ordered Hg0.5Zn0.5Se [P63mc], P3m1 atomic arrangement with 50% mixed pairs
functional: r2SCAN
density: 6.759 g/cm³
mean distance to the nearest neighbour: 2.513 Å

TaSi5C6 [P3m1]
functional: PBEsol
density: 4.934 g/cm³
mean distance to the nearest neighbour: 1.911 Å
lattice constant a: 3.130 Å
lattice constant c: 15.61 Å
mean distance from the Ta site to its 4 nearest neighbours: 2.058 Å